Computed values

| compound | symmetry | functional | volume [A^3/atom] |
|---|---|---|---|
| orthorhombic Cs₂AgAuTiS₄ | C222 | PET-MAD-S 1.6 (machine-learned potential) | 27.7 |
| cubic ZrAgNi₄ | F4̄3m | LDA | 12.4 |